DFT results

YLuH₂ClI₃ (#156), 2 + 2 superlattice
functional: r2SCAN+D3(BJ)
ΔH_f: -1.7 eV/atom

CrCoSi (#194)
functional: WC
total magnetic moment per atom: 0.6 μB per atom

V₂MnAl (#131)
functional: PET-OMat-S (machine-learned potential)
mean atomic volume: 13 A^3/atom

KBaSb (#194)
functional: PET-OMAD-S+D3(BJ) (machine-learned potential)
ΔH_f: -0.9 eV/atom